Computed values

Compound, Symmetry, Case, Functional, Density of states within about 0.2 eV of the Fermi energy [states/eV per atom]
NbMoSe2Te2, -, "sheet, -1.5% biaxial strain in its plane", LDA, 0.457
Pb3Si2C3, Pm, -, PBEsol, 0.294